Computed values

When Sr4Rh2Au2CN [I4/mmm] is calculated with DFT (LDA) (remark: doubtful: it includes the strain energy of another functional's geometry), the Sr<sub>2</sub>RhAuN–Sr<sub>2</sub>RhAuC mixing energy (P4/mmm endmembers as reference) is -28.70 meV/atom.